Calculated properties

According to r²SCAN+rVV10, the reaction [C4H9S]* + Ru(dmbd)(CO)3 → [C4H9S]Ru(dmbd)(CO)2* + CO (Ru(dmbd)(CO)3 = tricarbonyl(2,3-dimethylbutadiene)ruthenium) at a full inhibitor layer of butanethiol (bound by BuSH → C4H9S* + ½ H2; 6.1 per nm²), less one molecule per cell, on bare Cu(111) (1.48 nm² cell) (remark: a spectator ligand has slipped on or left its metal) has a Ru–S distance between the reacting atoms in the transition state of 2.65 Å and a Ru–C distance between the reacting atoms in the transition state of 3.15 Å.

At the r²SCAN level, H at the coincidence interface of Cu(111) with O-terminated α-quartz SiO2(0001) (one solute atom per 0.66 nm², matched at 4:1 surface cells, rotated by 0°, SiO2 strained by 2.8% and 2.8%) (remark: not checked against measurements; an idealized interface, with no sites tried inside the SiO2) shows a segregation energy from interstitial solution in bulk copper to the energetically most favourable site (negative if bound) of -1.19 eV.

At the rev-vdW-DF2//r²SCAN+rVV10 level, MoO2Cl2 adsorbed on a full inhibitor layer of acetylacetone (enol) (bound by Hacac → C5H7O2* + ½ H2; 3.3 per nm²), less one molecule per cell, on clean (110) facet of Mo (1.54 nm² supercell) (remark: not checked against measurements; its electronic state is in doubt) shows a molecular E<sub>ads</sub>, negative for exothermic adsorption of -2.80 eV.

At the HSE06 ΔSCF on r²SCAN+rVV10 geometries level, an N atom (bonded to 2 C and Hf, and to Si of the surface; one of 2 alike) of intact adsorbed HfCp(NMe2)3 on adsorbate-free Si(100) with buckled Si-Si dimers in a p(2×2) arrangement (at a coverage of 0.85/nm²) (remark: not checked against measurements; partly dissociated, with a bond stretched by over 18%) shows a N 1s CLS (reference: N bonded to 2 C and 1 Hf in CpHf(NMe2)3 gas) of 1.94 eV.

According to transition-state theory on HSE06-D3(BJ)//r²SCAN+rVV10, the ligand transfer F* + AlCl(CH3)2 → Cl* + AlF(CH3)2, which hands Cl to a top Al atom (originally bonded to 3 O and 3 F; already with 2 Cl in place of as many F) on fluorine-passivated α-Al<sub>2</sub>O<sub>3</sub>(0001) with 15.3 fluorine atoms per nm² (1.37 nm² surface cell) (remark: r2SCAN+rVV10 missed its lab check on barriers; a lower path may exist; a surface atom is also pulled from its site; the products lie above the transition state) has a lg(r/s⁻¹) per free surface site at 150 °C, starting from the gas at a pressure of 1 Torr of -14.2, a lg(r/s⁻¹) per free surface site at 250 °C, starting from the gas at a pressure of 1 Torr of -11.4, a lg(r/s⁻¹) per free surface site at 350 °C, starting from the gas at a pressure of 1 Torr of -9.6, a log10 of the rate constant (s⁻¹) from the adsorbed state at 150 °C of -7.3, a log10 of the rate constant (s⁻¹) from the adsorbed state at 250 °C of -3.6 and a log10 of the rate constant (s⁻¹) from the adsorbed state at 350 °C of -1.1.

At the r²SCAN+rVV10 level, CF2 adsorbed on bare amorphous InGaZnO4 (coverage 0.86 per nm², reacted: split into CF (on Ga and O) and F (on Ga and Zn), 1 C-F bond opened) (remark: not checked against measurements; one small patch, and a learned potential made the glass; other products may be lower) shows a reactive adsorption energy E<sub>ads</sub> vs. gas-phase adsorbate (more negative = stronger binding) of -3.87 eV.

According to r²SCAN+rVV10, orthorhombic antipolar Hf<sub>0.5</sub>Zr<sub>0.5</sub>O<sub>2</sub> (space group No. 61, Pbca) containing calcium on 3.12% of its cation sites and charge-balancing oxygen vacancies on 1.56% of its O sites (film constrained in plane to the (001) net of the polar phase, biaxially strained by -1%, own lowest-energy orientation, alloy modeled by one Zr<sub>16</sub>Hf<sub>15</sub>CaO<sub>63</sub> SQS) (remark: not checked against measurements) has a relative energy with respect to the ferroelectric Pca2_1 film of -19.6 meV per formula unit.

According to rev-vdW-DF2, CFO on Ir(111) (remark: this method missed its lab check) has a formation energy (gas-phase reference states: H<sub>2</sub>O, CH<sub>4</sub>, HF, H<sub>2</sub>) of 1.47 eV.

According to HSE, Cr on Si's site in 4H-SiC in P63mc (4H polytype, charge -2, spin 2, on the quasi-cubic site of Si, about C3v symmetry, nucleus: C with 4 Si at 1.87 to 1.92 Å, 4.8 Å from the atom with the most spin, mean of 3 alike) has a carbon-13 contact hyperfine coupling of 1.46 MHz, a dipolar part of the ¹³C hyperfine interaction, (A∥ − A<sub>iso</sub>)/2 of 0.22 MHz, a local spin population from Voronoi analysis of 0.004 electrons, a s-orbital spin population in the atom's PAW sphere of 0.001 electrons and a p-orbital spin population in the atom's PAW sphere of 0.001 electrons.

According to r²SCAN on HSE06 geometries, hydrogen in an interstitial position (H<sub>i</sub>) in zinc blende GaP in F-43m (charge 0, spin 1/2, about C3v symmetry, nucleus: P with 4 Ga at 2.36 Å, 5.96 Å from the atom with the most spin, mean of 3 alike) (remark: this charge is never the stable one) has a local spin population from Voronoi analysis of 0.013 electrons.

At the r²SCAN+rVV10 level, the band of the N-H stretch of hydrogen-bonded NH2 bonded to two Si (the higher in wavenumber of 2 such; one mode per cell) at the reacting site before the step N-MoCl4* + NH3 → N-MoCl3(NH2)* + HCl (earlier: MoCl5 binds at N-H and loses Cl as HCl; one surface proton had also moved) on β-Si<sub>3</sub>N<sub>4</sub>(0001) with 6.0 NH<sub>2</sub>/nm² and 6.0 NH/nm² (cell area 1.5 nm²) shows an average bond length for the stretching mode of 1.034 Å, a longitudinal interatomic force constant (Cartesian IFC) of the bond of 32.9 eV/Å² and a H···N hydrogen bond distance of 1.91 Å.

At the r²SCAN level, the Σ9 (110) twist grain boundary in fcc Rh (remark: this method missed its lab check) shows a γ<sub>GB</sub> of 1.676 J/m² and an excess volume normalized by grain boundary area of 0.33 Å.

At the r²SCAN ΔSCF on r²SCAN+rVV10 geometries level, an N atom (bonded to 3 C, and to Ti of the surface) of intact adsorbed NEt3 on bare, unpassivated (100) TiN (at a coverage of 0.86/nm²) (remark: its lab check passed, but had no case like this) shows a N 1s CLS in the initial-state approximation, relative to the substrate peak of 2.00 eV.

At the r²SCAN on r²SCAN+rVV10 geometries level, one He atom in amorphous SiO2 of low density (at one cell's lowest site, centred 3.08 Å from the nearest atom of the undisturbed glass, closest contact He to O 3.09 Å) (remark: not checked against measurements; the glass is a bond-switching model) shows a gas insertion energy E<sub>ins</sub> (w.r.t. the free gas, negative for binding) of 0.00 eV.

At the DD-r²SCAN level, the oxygen–vacancy complex (O<sub>N</sub>–Vac<sub>Ga</sub>) in wurtzite GaN (energetically preferred configuration in each charge state) (remark: not checked against measurements) shows a V<sub>rel</sub> (q = -2, E<sub>F</sub> = VBM) of 2.4 Å3, a V<sub>rel</sub> (q = -2, E<sub>F</sub> = CBM) of -9.7 Å3, a dΔE_f/dε for (001) in-plane biaxial strain (positive in tension), q = -2, ε<sub>F</sub> = 0 at the VBM of -15 meV/%, a lowest slope of formation energy vs. tensile strain among defect orientations, uniaxial stress along [100], charge -2, Fermi level at the valence band maximum of -9 meV/% and a strain coefficient of the formation energy (tension positive) for uniaxial loading along [100] with free lateral relaxation, most positive over orientations, charge -2, Fermi level at E<sub>V</sub> of 3 meV/%.

At the ωB97M-V//r²SCAN+rVV10 level, SiMe4 adsorbed on hydroxylated monoclinic HfO2(-111), with 2.3 terminal OH, 2.3 bridging OH and 2.3 H2O per nm² (associative (non-dissociative) adsorption at 0.76 nm⁻²) (remark: not checked against measurements) shows an adsorption energy, defined as E(adsorbate/surface) − E(surface) − E(free adsorbate) of -0.57 eV.

At the harmonic transition-state theory on RPBE//rev-vdW-DF2 level, *CH<sub>3</sub>CH + *O → *CH<sub>3</sub>C + *OH on Ru(0001) shows a log10(k<sub>f</sub>/s⁻¹) at 200 °C, per site at unit coverages of -1.8, a log10(k<sub>f</sub>/s⁻¹) at 300 °C, per site at unit coverages of 0.9, a log10(k<sub>f</sub>/s⁻¹) at 400 °C, per site at unit coverages of 2.8 and a 300 °C reverse rate constant per site at unit coverages, log10(k/s⁻¹) of 0.2.

According to ωB97M-V//ωB97X-D3(BJ), the gas-phase dissociation TiCp2Cl⁺ → TiCp2 + Cl⁺ (remark: not checked against measurements) has a dissociation energy at 0 K of 10.31 eV.

According to PBE0-D3(BJ)/SMD//B3LYP-D4, the aqueous cleavage of the Si-O bond of Si(OH)3-OAs(OH)2 (a cluster model of arsenic-doped oxide) by water (3 further explicit waters, in pure water, associative path) (remark: this method missed its lab check; the change with temperature is unreliable) has a log10 k (Eyring, per bond, k in s⁻¹, 80 °C, pure water) of 0.6 and a log10 k (Eyring, per bond, k in s⁻¹, 160 °C, pure water) of 1.1.

At the r²SCAN+rVV10 level, wurtzite AlN with Y on 16.7% of the cation sites, with the dopants filling adjacent basal planes in turn (stress-free, Al40Y8N48 cell, single domain) (remark: this method missed its lab check) shows a d33 of 6.2 pm/V, a d31 of -2.6 pm/V, a d15 of -12.9 pm/V and an effective d33,f of a film clamped by its substrate, along c of 4.25 pm/V.

According to B2GP-PLYP-D3(BJ)//ωB97X-D3(BJ), the gas-phase dissociation CoCl2(OMe2) → CoCl2 + Me2O (remark: not checked against measurements) has a bond dissociation energy at 0 K of 0.94 eV.

At the harmonic transition-state theory on RPBE//rev-vdW-DF2 level, the reaction H2O* + O* → 2 OH* on Al-terminated Al3Ti(110) shows a log10(k<sub>f</sub>/s⁻¹) at 200 °C, per site at unit coverages of 10.3, a log10(k<sub>f</sub>/s⁻¹) at 300 °C, per site at unit coverages of 10.5, a log10(k<sub>f</sub>/s⁻¹) at 400 °C, per site at unit coverages of 10.7 and a 300 °C reverse rate constant per site at unit coverages, log10(k/s⁻¹) of 8.9.

At the r²SCAN+rVV10//rev-vdW-DF2 level, the reaction SiClOC(CH3)(CHC(CH3)(O))* → acac* + SiCl* on Ni/Si-terminated NiSi(010) (axes b < a < c) (acac: acetylacetonate) (remark: the same calculation in rev-vdW-DF2 missed its lab check) shows a transition-state energy relative to the adsorbed reactant of 0.47 eV.

At the GGA-PBEsol level, Co-doped polar orthorhombic HfO<sub>2</sub> (Pca2₁) with Co on 9.38% of cation sites and charge-compensating vacancies on 4.69% of O sites (zero pressure, single Hf<sub>29</sub>Co<sub>3</sub>O<sub>61</sub> SQS realization, uniform (no nucleation or domain walls) switching through the tetragonal phase) (remark: not checked against measurements) shows a polarization switching barrier of 21.9 meV per formula unit and a relative energy of the reversed state (initial state = 0, dopants not redistributed) of 6.9 meV per formula unit.

At the ωB97M-V/SMD//B3LYP-D4 level, the first transition state in the aqueous cleavage of the Si-O bond of Si(OH)3-OAs(OH)2 (a cluster model of arsenic-doped oxide) by HF with H3O⁺ (3 further explicit waters, etchant at 1 mol/L, its parts already together, associative path; at this point: Si-F forms and H transfer) shows a Si-O Wiberg bond order (bond to the leaving group) of 0.77, a central Si atomic charge (IAO) of 1.91 e, an IAO charge on the leaving O of -0.96 e and a Si-F Wiberg bond order (forming bond) of 0.14.

At the a mean-field microkinetic model on r²SCAN+rVV10//rev-vdW-DF2 (worse than guessing on published processes) level, thermally driven atomic layer deposition of TiSi<sub>2</sub> on TiSi<sub>2</sub>(111) (C54 phase, Si termination) with the TiBr<sub>4</sub> half-cycle followed by the Si<sub>2</sub>H<sub>6</sub> half-cycle (doses: 10 Pa for 2 s then 100 Pa for 10 s, with 5 s purges) (remark: this model missed its lab check; some by-products' volatility is assumed; saturation is unsure, as dense layers rebuild the surface; etching; that may be false, as this functional puts deposition too far uphill; etching may be this functional's error) shows a net areal density of Si atoms added per cycle at 400 °C of -0.30 atoms/nm² and a net areal density of Ti atoms added per cycle at 400 °C of -0.15 atoms/nm².

At the a collision-limit estimate on PBE0-D3(BJ) level, the gas-phase reaction Zr(OMe)3(SMe) → Zr(OMe)3 + SMe (remark: not checked against measurements) shows a log10 of an upper bound on the high-pressure rate constant in s⁻¹ at 200 °C of -19.0, a log10 of an upper bound on the high-pressure rate constant in s⁻¹ at 300 °C of -12.3 and a log10 of an upper bound on the high-pressure rate constant in s⁻¹ at 400 °C of -7.5.

At the r²SCAN+rVV10 + harmonic transition-state theory on rescaled r²SCAN geometries and vibrations level, O migration by the interstitial mechanism in Ti2AlC in P63/mmc (in the slowest direction, along [001]) (remark: not checked against measurements; one saddle of the network is mostly a move of host atoms, with an assumed prefactor; reaching this path from the most stable site may cost more) shows a log₁₀ D (D in m²/s) at 100 °C of -67.6, a log₁₀ D (D in m²/s) at 400 °C of -40.0, a log₁₀ D (D in m²/s) at 800 °C of -27.2, a diffusion E<sub>a</sub> (local Arrhenius slope, 400 °C) of 4.58 eV and a log10 of the diffusion pre-exponential factor D<sub>0</sub> (m²/s) at 400 °C of -5.7.

At the PBEsol ΔSCF on r²SCAN+rVV10 geometries level, an N atom (bonded to 2 N, and to Ni of the surface) of intact adsorbed benzotriazole on bare, unpassivated (110) NiAl (at a coverage of 1.08/nm²) (remark: not checked against measurements) shows a core-level N 1s binding-energy shift (relative to N bonded to 2 N in gaseous benzotriazole, after adding the adsorbate-free surface's work function) of -1.00 eV.

According to LC-ωPBE-D3(BJ)/SMD//B3LYP-D4, the aqueous reaction HF + Zr(OH)3(OZrF3) → ZrF4 + Zr(OH)4 (undissociated molecules at 1 mol/L in pure water, no explicit solvent) (remark: checked against only a few measurements; the continuum hydrates HF too weakly) has a Δ<sub>r</sub>G(25 °C) of -34.3 kJ mol⁻¹.

At the ωB97X-D3(BJ) level, gaseous WH(CH3O)(CO)5 shows a molecular dipole moment of 1.17 D.

According to RPBE on r²SCAN geometries, vacancy-assisted platinum migration in TaC in Fm-3m (occupying the C lattice site, associated with a missing C atom) (remark: not checked against measurements) has a solute–vacancy binding energy (positive = attractive) of 0.15 eV.